Calculated properties

Si, Pt–O complex (Pt_Si–O_i), charge 0, Cs symmetry, local vibrational mode: the 2nd highest of 2, mostly of atoms other than the defect's O by r2SCAN meta-GGA -> share of the mode's kinetic energy (on a Si 1.62 Å from the defect's O, the higher in share of 2 such) 0.50, share of the mode's kinetic energy (on a Si 1.62 Å from the defect's O, the lower in share of 2 such) 0.46
zircon-type HfSiO4, P–H complex (P_Si–H_i), charge 0, Cs symmetry, local vibrational mode: the 3rd highest of 6, a bend or wag of H across its bond to P by r2SCAN meta-GGA (remark: may lie within the host's longitudinal optical band) -> share of the mode's kinetic energy (on the defect's H) 0.82, share of the mode's kinetic energy (on an O 1.61 Å from the defect's P, the higher in share of 2 such) 0.08, share of the mode's kinetic energy (on an O 1.61 Å from the defect's P, the lower in share of 2 such) 0.08, angle of the motion from the c axis (for the defect's H) 90 degrees
α-quartz SiO2, F–Hf complex (F_O–Hf_Si), charge +1, C1 symmetry, local vibrational mode: the only one found about its light atoms, mainly a stretch of Si-F, in a phonon gap by r2SCAN meta-GGA (remark: further local modes may be missing) -> share of the mode's kinetic energy (on the defect's F) 0.46, share of the mode's kinetic energy (on a Si 1.58 Å from the defect's F) 0.44, angle of the motion from the c axis (for the defect's F) 71 degrees
diamond-cubic Ge (Fd-3m), N on Ge's site next to S on Ge's site, at the measured lattice, charge +1, C3v symmetry, local vibrational mode: the only one, 2-fold degenerate by r2SCAN meta-GGA -> share of the mode's kinetic energy (on the defect's N) 0.92, share of the mode's kinetic energy (on a Ge 1.94 Å from the defect's N, the highest in share of 3 such) 0.03, share of the mode's kinetic energy (on a Ge 1.94 Å from the defect's N, the 2nd highest in share of 3 such) 0.03, share of the mode's kinetic energy (on a Ge 1.94 Å from the defect's N, the 3rd highest in share of 3 such) 0.03